1. diamond cubic elemental silicon, substitutional Rh dopant, charge state +1: hybrid DFT (HSE06) (remark: from a small supercell, whose images affect the defect strongly) isotropic on-site force constant of Rh 13.9 eV/Å²
2. aqueous cleavage of the Si-O bond of Si(OH)3-OGe(OH)3 (a cluster model of SiGe's oxide) by water (helped by H3PO4), 1 M etchant, 3 more waters treated explicitly, associative channel: ωB97M-V/C-PCM//B3LYP-D4 (remark: this method missed its lab check; in ωB97M-V/SMD it lies below a neighboring minimum, so is no barrier from that side) relative Gibbs energy of TS1 (Si-O formation, 25 °C, separated reactants taken as zero) 53.2 kJ mol⁻¹
3. pentatitanium trisilicide (P6₃/mcm), Si_Ti-V_Ti pair: DFT (PBEsol) (remark: the same calculation in r2SCAN missed its lab check on diffusion in compounds; a lower path may exist) basal-plane migration energy 2.82 eV, activation energy for diffusion in the basal plane (formation + migration), stoichiometric crystal at 300 °C 8.90 eV, basal-plane migration barrier relative to the lowest metastable state on the path 2.75 eV, migration energy Em (∥ c) 1.73 eV, Ea of diffusion along [001], formation energy included, stoichiometric material at 300 °C 7.81 eV
4. reaction Ru(Me-amd)2* + H* → Ru(Me-amd)* + HMe-amd* on Ru/Si-terminated CsCl-type RuSi(110), HMe-amd: N,N'-dimethylacetamidine, Me-amd: N,N'-dimethylacetamidinate: rev-vdW-DF2 (remark: the barrier may be far too high, as the path may not begin at the reactant's lowest pose; DFT didn't follow the whole path) ruthenium-nitrogen distance in the activated complex (bond being broken) 2.19 angstrom, forming N-H bond distance at the TS 2.50 angstrom, magnitude of the imaginary frequency at the transition state in the rigid-slab approximation 278 cm-1, net Bader charge on the adsorbate in the activated complex -1.35 e, change in forward activation energy on including zero-point energy -0.01 eV
5. isolated neutral Y–Ir diatomic system, lowest state found, referenced to the free atoms: scalar-relativistic Hartree-Fock (remark: not checked against measurements) interatomic potential energy U(r) at r = 0.8 Å 637.9 eV, interatomic potential energy U(r) at r = 0.9 Å 384.3 eV, interatomic potential energy U(r) at r = 1 Å 233.2 eV
6. clean Ru(0001) surface, reaction Ru(dmbd)(CO)3 → C9H9O3Ru* + H* (by C-H scission; Ru(dmbd)(CO)3 = tricarbonyl(2,3-dimethylbutadiene)ruthenium) at a full inhibitor layer of butanethiol (bound by BuSH → C4H9S* + ½ H2; 5.7 per nm²), A = 1.57 nm², P = 10 Pa: transition-state theory on rev-vdW-DF2//r2SCAN+rVV10 (remark: not checked against measurements; a structure isn't fully relaxed; from a constrained structure, not a true saddle; with estimated vibrations) common logarithm of the forward reaction rate coefficient (per second, from the adsorbed state) at 250 °C -55.8
7. zincblende Ge₀.₅Si₀.₅, Cd on the Ge site: DFT (r2SCAN) d_min(Cd–Si), q = 0 2.47 angstrom, Cd dopant offset from the lattice site at q = 0 0.04 angstrom, d_min(Cd–Si), q = -1 2.44 angstrom, Cd dopant offset from the lattice site at q = -1 0.02 angstrom
8. an isolated pair of neutral Fe and Nb atoms, lowest electronic state found, relative to the separate atoms: scalar-relativistic MP2 (remark: not checked against measurements; less sure, as one determinant describes the pair poorly) interatomic potential energy U(r) at r = 1.1 Å 48.91 eV
9. tantalum disilicide (P6₂22), Co impurity, rich conditions defined by equilibrium with the elemental solids or by vacancy formation energies falling to zero, other intermetallic or compound phases disregarded: DFT (r2SCAN) (remark: this method missed its lab check; this route is in doubt) Q (V_Ta mechanism, equilibrium, Ta-rich, from the most stable site) 10.62 eV, equilibrium activation energy for diffusion by the Ta vacancy mechanism, relative to its most stable site (Si-rich limit) 7.21 eV
10. gallium monophosphide (F4̄3m), Mg_Ga at the (111) intrinsic stacking fault, charge state -1: PBEsol on rescaled r2SCAN geometries (VASP) (remark: not checked against measurements; uncertain by about 0.005 eV from the potential step across the fault) dopant segregation energy at the site closest to the fault plane, taken from the side of the polar fault with the lower dopant energy, negative values meaning segregation is favored -0.045 eV
11. clean Co(0001) surface, F atom (in F5Mo; bonded to Mo, and to 2 Co of the surface; one of 2 alike) of the adsorbed product of the step MoF6 → MoF5* + F*, surface concentration Γ = 1.19 nm⁻²: r2SCAN+rVV10 (remark: the product may have lower forms) F-Mo bond distance 2.12 angstrom, min. F-Co bond length (to surface) 2.11 angstrom, longest F–Co(surf) bond length 2.19 angstrom, z coordinate relative to the highest non-hydrogen atom of the slab without adsorbate 1.8 angstrom
12. [Y(SO₄)(H₂O)₇]+ in aqueous media, square antiprismatic, singlet, ligand bound by 1 sulfuryl O; ligand, in any protonation state: sulfate: B3LYP-D4/C-PCM with no outer waters bond length from Y to the ligand's sulfuryl O 2.291 Å, distance from Y to the nearest coordinated water oxygen 2.398 angstrom, longest Y–O(H2O) bond 2.443 angstrom
13. amorphous SiO2 with 1.4 free OH per nm², etch step (*O)3Si(OH) + HF(g) + HF(g) → (*O)2SiF(OH) + *OH + HF(g) (HF breaking the Si-O back bond, with a second HF as the proton's relay), at the Si that starts bonded to O at 1.62, O at 1.63, O at 1.65 and O at 1.66 Å, whose 1.66 Å bond breaks, 1.45 nm² cell: r2SCAN+rVV10 (remark: not checked against measurements; a lower adsorbed state, with the proton already passed, may exist; one patch of a glass that a learned potential made; one site of one small amorphous model; the surface is metastable, as it has a lower form) combined adsorption energy E_ads of both molecules in the pre-reaction complex (negative if favourable) -1.38 eV
14. the gas-phase dissociative electron attachment e⁻ + SbOF2 → SbOF⁻ + F: B2GP-PLYP-D3(BJ)//ωB97X-D3(BJ) (remark: not checked against measurements) Eth (thermochemical, 0 K) 1.23 eV
15. perovskite CaHfO3, (110) film at +2% biaxial strain, space group Pnma, pseudocubic axes a ≤ b: DFT (PBEsol) (remark: the same calculation in PBEsol on the r2SCAN+rVV10 structure missed its lab check) optical relative permittivity parallel to a 4.45, b-axis optical permittivity 4.45, cc component of the high-frequency dielectric tensor ε∞ 4.42
16. aluminum atom replacing hafnium in a free-standing 1T-HfS₂ monolayer: r2SCAN+rVV10 + SOC (remark: such values missed their lab check) transition level ε(2+/1+) measured from the VBM -0.75 eV, transition level ε(2+/1+) measured down from the CBM 2.31 eV, defect level ε(+2/+1) with respect to the vacuum level -7.39 eV, transition level ε(1+/1-) measured from the VBM -0.06 eV, transition level ε(1+/1-) measured down from the CBM 1.62 eV, defect level ε(+1/-1) with respect to the vacuum level -6.70 eV
17. amorphous In-Ga-Zn-O (In:Ga:Zn = 4:1:1), In atom (bonded to 6 O at 2.11 to 2.24 Å), pristine, quenched model 1: LAK on r2SCAN geometries (remark: such values missed their lab check, which had only other elements; a learned potential made the glass) ¹¹⁵In C_Q 125 MHz
18. isolated neutral Be–Al diatomic system, head-on impact, CM-frame energies, lowest electronic state obtained: scalar-relativistic ωB97M-V (remark: not checked against measurements) turning-point distance for a collision energy of 1000 eV 0.2298 angstrom, turning-point distance for a collision energy of 3000 eV 0.1223 angstrom
19. gas-phase dissociation Rh(acac)(C4H6)⁻ → Rh(C4H6)⁻ + acac, acac: acetylacetonato, ligand: butadiene: ωB97M-V//ωB97X-D3(BJ) (remark: not checked against measurements; a ground state's spin is unsure) 0 K dissociation energy 4.13 eV
20. Al(CH₃)₂Cl/Mo(111) adsorption system: detailed balance with unit sticking on RPBE//rev-vdW-DF2 (remark: the same calculation in rev-vdW-DF2 missed its lab check on binding energies) lg(k_des/s⁻¹) at T = 200 °C -3.4, lg(k_des/s⁻¹) at T = 300 °C 0.4, lg(k_des/s⁻¹) at T = 400 °C 3.1
21. amorphous In-Ga-Zn-O (In:Ga:Zn = 1:3:6), Ga atom (bonded to 4 O at 1.83 to 1.88 Å), pristine, quenched model 3: LAK on r2SCAN geometries (remark: such values missed their lab check; a learned potential made the glass) ⁷¹Ga quadrupole coupling C_Q (eQV_zz/h) 9.1 MHz
22. zinc-blende InP (F-43m), As on In's site, in its lowest form at each charge: hybrid DFT (HSE06) thermodynamic transition level ε(+1/0) relative to the valence band maximum at a hydrostatic volumetric strain of -1.5% 0.927 eV, thermodynamic transition level ε(+1/0) relative to the valence band maximum at a hydrostatic volumetric strain of +1.5% 0.882 eV, Fermi level above EV at which the stable charge state changes between +1 and 0, with -2% biaxial strain in the (001) plane 0.850 eV, Fermi level above EV at which the stable charge state changes between +1 and 0, with +2% biaxial strain in the (001) plane 0.744 eV, defect level E(+1/0) − Ev, uniaxially stressed along [110] to -1% strain 0.855 eV, defect level E(+1/0) − Ev, uniaxially stressed along [110] to +1% strain 0.859 eV
23. amorphous In-Ga-Zn-O (In:Ga:Zn = 2:3:1), O atom (bonded to 2 In and 2 Zn; 2.55 Å from the defect) at interstitial H (charge -1; as H on metal; nearest metals In at 1.8 Å, Ga at 1.8 Å, Zn at 2.8 Å, Ga at 3.0 Å and In at 3.1 Å): LAK on r2SCAN geometries (remark: such values missed their lab check; a learned potential made the glass; usually not the lowest form at this charge) electric quadrupole coupling constant C_Q of the O-17 nucleus 1.24 MHz
24. underdense amorphous InGaZnO₄ of density 5.24 g/cm³, Zn atom (bonded to 4 O at 1.89 to 2.10 Å), pristine, quenched model 7: LAK on r2SCAN geometries (remark: such values missed their lab check; a learned potential made the glass) zinc-67 quadrupolar coupling C_Q 26.2 MHz
25. interstitial C at the metastable form of the coincidence interface of Si-terminated NiSi2(111) with N-terminated TiN(111), most stable site, one solute atom per 0.88 nm², matched at 7:12 surface cells, rotated by 10.9°, TiN strained by -2.8% and -2.8%: DFT (r2SCAN) (remark: an idealized interface, with no sites tried inside the TiN; the clean interface may be only metastable) shortest C–N interatomic distance involving the solute 1.29 angstrom, Bader charge on the C solute atom -0.12 e, Voronoi volume of the C solute 10.5 Å^3
26. the aqueous cleavage of the Si-H bond of Si(GeH3)2(OH)-H (a cluster model of SiGe) by HF, 3 further explicit waters, etchant at 1 mol/L, associative path: B3LYP-D4/C-PCM (remark: this method missed its lab check) ΔG at 25 °C from the lower to the upper of the two points defining the ωB97M-V barrier 79.7 kJ mol⁻¹
27. hafnon (hafnium(IV) silicate), Ge on the Hf site, charge state -2: DFT (r2SCAN) (remark: such values missed their lab check; the frozen core may make Si's shifts 10 to 20% too large) initial-state Si 2p BE shift vs. the perfect crystal (avg. of 2 atoms, 3.0 Å from defect center) -0.89 eV, Si 2p initial-state CLS (binding-energy scale, perfect-crystal reference) of one atom at a distance of 3.7 Å from the defect centre -0.76 eV
28. the reaction HCOOH* → HCO* + OH* on Cu(111): rev-vdW-DF2 (remark: not checked against measurements) reaction energy relative to isolated adsorbed species, without coadsorbate interactions 0.87 eV
29. isolated neutral Rb–Nb diatomic system, head-on impact, CM-frame energies, lowest electronic state obtained: scalar-relativistic r2SCAN (remark: not checked against measurements) turning-point distance for a collision energy of 1 eV 2.248 angstrom, turning-point distance for a collision energy of 3 eV 2.042 angstrom, turning-point distance for a collision energy of 10 eV 1.750 angstrom, turning-point distance for a collision energy of 30 eV 1.475 angstrom, turning-point distance for a collision energy of 100 eV 1.172 angstrom, turning-point distance for a collision energy of 300 eV 0.905 angstrom
30. EtCpH adsorbed on Si-terminated CoSi2(111), EtCpH: 1-ethylcyclopentadiene: RPBE//rev-vdW-DF2 (remark: the same calculation in rev-vdW-DF2 missed its lab check) energy of adsorption (negative = exothermic) 0.34 eV, reaction energy of formation from gaseous CH₄ and gaseous H₂ 8.29 eV
31. diamond-cubic germanium, substitutional Cu dopant, overall spin moment 1 μB when the defect charge is -2, 0 μB when it is -3: DFT (r2SCAN) (remark: one charge would lose its carrier to a band; the carrier changes its orbital on the way; from an extrapolated curve; such barriers missed their lab check, and real ones can be far lower) classical barrier to electron trapping by the defect in charge state -2, from configuration-coordinate curves 0.04 eV, ΔEb for hole capture, q = -3 (classical, from potential energy curves along the configuration coordinate) 1.69 eV
32. coherently strained Mo film on bare cubic TaN(100): DFT (PBEsol) (remark: the same calculation in r2SCAN+rVV10 missed its lab check on wetting; a layer relaxed to another structure in this method; includes a change of the substrate itself; a soft, vacancy-free slab, unlike the real crystal; the slab's layers can slide, which moves energies by 0.2 eV) energy per atom to add ML 3, referenced to strain-free bulk metal 0.04 eV